Simulation summary

compound; symmetry; system; method; HSE06 adsorption energy of H2O [eV]
BeTe; F-43m; (110) surface, slab: large; the study of adsorption in HSE06 (starting from r2SCAN+rVV10's structures); -1.13